Formula & Symmetry & Functional & Mean CLTE (100 K) [ppm/°C] & Mean CLTE (200 K) [ppm/°C] & Mean CLTE (300 K) [ppm/°C] & Mean CLTE (400 K) [ppm/°C] & Mean CLTE (500 K) [ppm/°C] & Mean CLTE (700 K) [ppm/°C] \\
\hline
Zn$_{2}$Ge$_{3}$O$_{8}$ & P4$_{3}$32, no. 212 & r2SCAN & 1.4 & 3.7 & 5.3 & 6.1 & 6.6 & 7.1 \\
Sn$_{2}$Zn$_{2}$Ba & P4/nmm, no. 129 & r2SCAN & 14.9 & 17.5 & 18.1 & 18.3 & 18.4 & 18.6 \\